DFT results

RPBE//rev-vdW-DF2 predicts that Ru/Si-terminated CsCl-type RuSi(110) precovered with 14.4 Si per nm², with SiH$_{2}$ adsorbed (supercell area of 0.97 nm²) (remark: the same calculation in rev-vdW-DF2 missed its lab check on clean surfaces; the surface itself rearranges) has a formation energy (against SiH4(g) and H2(g)) of 0.11 eV and a change in adsorption energy from the clean surface (positive if weaker) of 0.51 eV.

rev-vdW-DF2 gives Al(CH3)Cp adsorbed on Al/Ru-terminated RuAl(110) (remark: this method missed its lab check; an adsorbate's ring lies on the surface, and has nearly left its metal; some starts fell apart, so it may be short-lived) a formation energy (against Al(s), CH4(g) and H2(g)) of 3.67 eV.